Computed values

[PBEsol] Li₂Zn₂AsP in Cm, #8, ε_[100] = -1.2%, uniaxial (remark: doubtful): static dielectric constant κ = 21.4
[r2SCAN] MgCu₂SiS₂Se₂ in C2, #5: static dielectric constant κ = 8.8
[r2SCAN] HfZr₂TiO₈ in P4̄2m, #111, (100) biaxial strain, ε_∥ = +1%, ε_⊥ = 0: static dielectric constant κ = 30.7
[LDA] CsBrCl₂ (cesium dichlorobromide) in R3̄m, #166: static dielectric constant κ = 7.3
[PBEsol] LuNaSSe in R3̄m, #166: static dielectric constant κ = 13.6
[PBEsol] BaTiF₆ (barium hexafluorotitanate) in R3̄m, #166, uniaxially strained by +2.4% along [112̄0], zero transverse strain: static dielectric constant κ = 15.1
[PBEsol] KTlI₂ in R3m, #160: static dielectric constant κ = 9.8
[PBEsol] Ba2TlTaO6 in Fm-3m: static dielectric constant κ = 57.5
[PBEsol] CsNaC2 in Pmmn: static dielectric constant κ = 7.6
[PBEsol] InGa₂Al₂P₅ in Imm2, #44: static dielectric constant κ = 12.1
[PBEsol] HfZrN₂O in I4mm, #107: static dielectric constant κ = 13.6
[PBEsol] La₂CuAsS₅ in Ima2, #46: static dielectric constant κ = 35.2
[r2SCAN] Rb2AuCuSe2 in C2/m, -1% uniaxial strain along [001]: static dielectric constant κ = 7.4
[r2SCAN] magnesium metasilicate post-perovskite, ε_[010] = +1%, uniaxial: static dielectric constant κ = 14.5; vs experiment: unstrained MgSiO3 (enstatite, Pbca): static permittivity = 8.23
[r2SCAN+D3(BJ)-ATM] Ba₂SiSe₄ in P2₁/m, #11: static dielectric constant κ = 13.4
[r2SCAN+D3(BJ)-ATM] RbLi₂YCl₆ in R3̄, #148, at 4 GPa: static dielectric constant κ = 6.5